Crystal & Symmetry & Method & Remark & Formation energy referenced to the R$\bar{3}$m phases of Ti$_{2}$ZnN and Zr$_{2}$ZnN [meV/atom] \\
\hline
Zn$_{2}$TiZr$_{3}$N$_{2}$ & Pm, monoclinic & AM05 & doubtful: it includes the strain energy of another functional's geometry & 4.777 \\